HSE06 predicts that Ir2SrBa2O9 (space group Cm, no. 8) has a formation enthalpy of -1.65 eV/atom.
r²SCAN gives TiSc2B5 (space group Cmcm, no. 63) a formation enthalpy of -0.88 eV/atom.
rev-vdW-DF2 gives InAsTe (space group Pnma, no. 62) a formation enthalpy of -0.14 eV/atom.
r²SCAN gives Ga11Sr4Ge12 (space group Pm-3n, no. 223) a formation enthalpy of -0.30 eV/atom.
r²SCAN predicts that Pd6FeGd (space group Fm-3m, no. 225) has a formation enthalpy of -0.45 eV/atom.
optB86b-vdW gives Li2Ag2ScTe4 (space group P-3m1) a formation enthalpy of -0.69 eV/atom.
As measured, CaTiO3 (Pnma) has a formation enthalpy of -1660.6 kJ/mol (298 K). r²SCAN+U gives CaTiO3 (calcium titanate) (space group R-3, no. 148) a formation enthalpy of -3.41 eV/atom.
vdW-DF-cx gives Nb6Ta2InS24 (space group C2/m, no. 12) a formation enthalpy of -0.85 eV/atom.
Experimentally, RuS2 (Pa-3) has a formation enthalpy of -206 kJ/mol (298 K). r²SCAN gives RuS2 (space group Pnnm) a formation enthalpy of -0.67 eV/atom.
r²SCAN predicts that Pb2Pd3S2 (space group Pmmn, no. 59) has a formation enthalpy of -0.49 eV/atom.
Measurements on V2O5 (Pmmn) find a formation enthalpy of -2.313 eV/atom (298 K). r²SCAN+rVV10 predicts that high-pressure delta-vanadium pentoxide has a formation enthalpy of -2.48 eV/atom.
r²SCAN gives Hg4AuPd3Sc4 (space group P4mm, no. 99) a formation enthalpy of -0.71 eV/atom.